{"formula": "Se3 Ta2", "sg": "P2_1/m", "case": "(001) in-plane biaxial strain of -3%", "xc": "optB86b-vdW", "density of states N(E) averaged over approximately E_F ± 0.2 eV [states/eV per atom]": 0.416}
{"formula": "Cu5 Ni1 Pt4", "sg": "P4/mmm", "xc": "vdW-DF-C09", "density of states N(E) averaged over approximately E_F ± 0.2 eV [states/eV per atom]": 1.003, "electron spin polarization in an energy window around E_F [%]": -19.64, "largest single-site spin moment (m_max) [Bohr magnetons]": 0.296}
{"formula": "Au4 Ti1", "sg": "I4/m", "xc": "HSE12", "density of states N(E) averaged over approximately E_F ± 0.2 eV [states/eV per atom]": 0.254}
{"formula": "S2 Se4 Ta2 Zr1", "sg": "P3m1", "xc": "rev-vdW-DF2", "density of states N(E) averaged over approximately E_F ± 0.2 eV [states/eV per atom]": 0.654}